{"compound": "2H-tungsten diselenide", "system": "Nb_W-O_Se, 2H polytype, at the measured lattice, charge -1, Cs symmetry", "method": "HSE06", "mean distance from O to 2 W neighbours (for the defect's O) [Å]": 2.050}